Computed values

α-cristobalite SiO2(101) surface with 4.9 single silanol groups per nm², band of the bend of OH bonded to Si (one mode per cell) at the reacting site before the step O-HfCl(OH)2* + H2O → O-Hf(OH)3* + HCl (earlier: HfCl4 binds at O-H and loses Cl as HCl, then H2O replaces the grafted group's Cl with OH, releasing HCl (twice)), simulation cell of 1.6 nm² by DFT-PBEsol (remark: such values missed their lab check in r2SCAN+rVV10) -> harmonic wavenumber 1060 cm-1
hafnium dioxide in Pca21, nearest-neighbor C_O–C_O pair, charge -2, at a 3-fold site of O and a 4-fold site of O, C1 symmetry, local vibrational mode: the 2nd highest of 2, an asymmetric Hf-C-Hf stretch by HSE06 at r2SCAN's lattice (remark: its lab check passed, but had no case like this; may lie within the host's longitudinal optical band) -> harmonic wavenumber 817 cm-1
clean Si(001)-2×1, with its top two layers of Ge, band of the rock of AsH2 bonded to Ge (one mode per cell) at the reacting site after the step AsH3(g) → AsH2* + H* (at the two atoms of one dimer (bare Ge and bare Ge)), simulation cell of 2.4 nm² by DFT-PBEsol (remark: the product may have lower forms) -> harmonic wavenumber 594 cm-1
bare Ru(0001), band of the rock of CH3 bonded to C (the highest in wavenumber of 4 such; one mode per cell) at the reacting site after the step AlMe2(OiPr) → AlMe(OiPr)* + Me*, 1.0 nm² cell by DFT-PBEsol (remark: such values missed their lab check in r2SCAN+rVV10; the product may have lower forms) -> harmonic wavenumber 1127 cm-1